the aqueous cleavage of the Si-O bond of Si(OH)3-OH by HF, 3 further explicit waters, etchant at 1 mol/L, associative path
functional: r2SCAN-D4/SMD//B3LYP-D4
remark: this method missed its lab check
Gibbs energy barrier at 25 °C (largest rise from the reactants or any minimum reached first): 57.3 kJ/mol
log10 of the Eyring rate per bond in s⁻¹ (25 °C, 1 mol/L of etchant): 2.8